Simulation summary

formula; space group; case; method; result
InCu2S3; Cc; temperature: 300; r2SCAN+rVV10; "4-phonon to total scattering rate ratio for heat-carrying modes (phonon BTE, r2SCAN, 300 K) 20.4 %; mean free path above which phonons carry half of the heat at 300 K (Boltzmann transport, r²SCAN) 187.5 nm"
AlKSiO4; P31c; -; GW (G₀W₀@r2SCAN); theoretical energy gap 8.03 eV
Ba4O3; R-3m; -; vdW-DF3-opt2; average volume per atom 25.6 A^3/atom
Hg3SeS2; Cc; -; r2SCAN; E_f -0.22 eV/atom